Simulation summary

With rev-vdW-DF2, we obtain for splitting of chemisorbed SiH3N(CH3)2 into adsorbed SiH2N(CH3)2 and a hydrogen adatom on Si-terminated TaSi2(10-12) a Si-H distance in the transition state (breaking bond) of 2.15 Å, a magnitude of the transition state's imaginary frequency (rigid slab) of 545 cm-1, a net Bader charge on the adsorbate in the transition state of -0.84 e and a zero-point correction to the forward barrier of -0.07 eV. With r2SCAN ΔSCF, we obtain for an O atom (neighbours Ga at 1.83 Å (which has 4 O), In at 2.07 Å (5 O), Zn at 2.31 Å (5 O); 2.54 Å from the defect) at interstitial H (charge -1; as H on metal; nearest metals Zn at 1.6 Å, Zn at 1.8 Å, Ga at 2.8 Å, Ga at 3.0 Å and In at 3.1 Å) in a-InGaZnO4 (cooling rate 3 K/ps) (remark: not checked against measurements; a learned potential made the glass; usually not the lowest form at this charge; without the cell's charged background, about 0.2 eV higher per unit of positive charge) a core-level O 1s binding-energy shift (relative to its element's mean in the defect-free film) of -0.80 eV. With r2SCAN molecular dynamics, we obtain for the recoil ejection of N from the surface of rearranged form of bare β-Si3N4(0001) (kick along the outward normal to the N atom, which has 2 N-Si bonds to the surface and is outermost, 1.50 nm² cell at 0 K) (remark: not checked against measurements) a threshold recoil energy of 8.59 eV and a ratio of the threshold recoil energy to the frozen-atom removal energy of 1.15. Calculations on a C atom (in a molecule with no bond to the surface; bonded to 3 H and C; C-C 1.52 Å; one of 2 alike) of intact adsorbed Zr(NEtMe)4 on a-SiO2 with OH coverage of 4.1 nm⁻² (coverage 0.69 per nm²) with HSE06 ΔSCF on r2SCAN+rVV10 geometries (remark: its lab check passed, but had no case like this; one small patch, and a learned potential made the glass; the surface is metastable, as it has a lower form; at best metastable, as a reacted form is lower) yield a core-level C 1s binding energy (from the vacuum level of the adsorbate-free surface, calibrated to one measured line) of 290.12 eV. With vdW-DF2, we obtain for ClF3 adsorbed on bare Ru(0001) (coverage 0.99 per nm², reacted: split into Cl (on Ru) and 3 × F (on Ru), 3 Cl-F bonds opened) (remark: the same calculation in r2SCAN+rVV10 missed its lab check) a reactive adsorption energy from the gas (negative if exothermic) of -9.45 eV. Calculations on Ru_{Hf} in baddeleyite-type HfO2 (net spin 2 μB at charge 0 and 1 μB at charge -1) with HSE06 (remark: the host also self-traps holes; such barriers missed their lab check, and real ones can be far lower) yield a Marcus capture barrier (hole capture at charge -1) of 1.08 eV. Calculations on Mo(CH2CHCH2)4(g) + 6 O2(g) → Mo(s) + 12 CO(g) + 10 H2(g) with RPBE//rev-vdW-DF2 (remark: this method missed its lab check, putting depositions too far uphill) yield an electronic reaction energy of -11.22 eV, a reaction free energy with each gas at 1 bar (200 °C) of -23.96 eV, a reaction free energy with each gas at 1 bar (300 °C) of -26.11 eV and a reaction free energy with each gas at 1 bar (400 °C) of -28.28 eV. Calculations on Pt_{Si} in diamond cubic Si [#227] (charge +1, 1 unpaired electron, no free-carrier scattering, 1e20 defects/cm³, 300 K, relaxation-time approximation) with HSE06 (partly with r2SCAN force constants) + T-matrix and Boltzmann transport (remark: the same calculation in r2SCAN missed its lab check on dopants that give free carriers; leaves out scattering by the defect's spin or reorientation; rough, as its electronic state depends on the k-points) yield a phonon frequency (below which 50% of the heat is carried) of 4.2 THz and a phonon mean free path (below which 50% of the heat is carried) of 50 nm. Calculations on the gas-phase reaction CoCp2 + Si(OH)(NH2)3 → Co(OSi(NH2)3)Cp + CpH (second reactant: a molecular model of a silanol on nitride; surface modeled: silicon nitride) with PBE0-D3(BJ)//ωB97X-D3(BJ) (remark: not checked against measurements; the saddle lies below the separated products; another of the model's groups binds in the highest saddle, which may lie too low) yield an activation enthalpy at 298 K (from separated reactants, quartet path) of 31.3 kJ/mol. Calculations on the gas-phase reaction Y(acac)3 + H2O → Y(OH)(acac)2 + Hacac (acac: acetylacetonato) with PBE0-D3(BJ) (remark: not checked against measurements) yield a reaction enthalpy at 298 K of 85.4 kJ/mol and a reaction entropy at 298 K and 1 bar of 54 J/(mol K). Calculations on the dipolar dissociation (DD) channel e⁻ + SF3Br → Br⁻ + [SF3]⁺ + e⁻ (gas phase) with CCSD(T)//ωB97X-D3(BJ) (remark: not checked against measurements) yield a thermochemical threshold energy at 0 K of 6.75 eV. Calculations on electron-impact cracking of POBr2 gas to POBr⁺ + Br + 2e⁻ with B2GP-PLYP-D3(BJ)//ωB97X-D3(BJ) (remark: not checked against measurements) yield a thermochemical threshold energy at 0 K of 11.66 eV. Calculations on diffusion of the Sn_{Si}-V_{Si} complex in 4H-SiC (path: the lowest for long-range travel within one plane, charge 0) with PBEsol (remark: not checked against measurements) yield a migration barrier of 6.23 eV. With HSE06-D3(BJ)//r2SCAN+rVV10, we obtain for the reaction HfCp2Me2 → Hf(C5H5)2Me* + Me* (HfCp2Me2 = bis(cyclopentadienyl)dimethylhafnium) on amorphous Al2O3 with 7.2×10¹⁴ OH/cm² (1.11 nm² cell) (remark: r2SCAN+rVV10 missed its lab check on barriers; includes a surface proton's move; one patch of a glass that a learned potential made; other bonds change too; the slab has a lower form) an activation barrier (from the adsorbed state) of 1.19 eV. With rev-vdW-DF2//r2SCAN+rVV10, we obtain for the reaction B(C2H5)3(g) + H* → B(C2H5)2* + C2H6(g) (exchange with a surface group; the molecule's C atom bonds to the surface group's H atom, and the rest of the molecule stays on the surface) at a surface N adatom on GaN(0001) 2×2 (N adatoms, H-covered) (1.05 nm² cell) (remark: not checked against measurements; a higher saddle may lie on the way) an activation barrier (from an intermediate) of 1.43 eV, a transition-state energy (relative to the separated reactants) of -0.42 eV and a reverse barrier (from an intermediate) of 1.69 eV.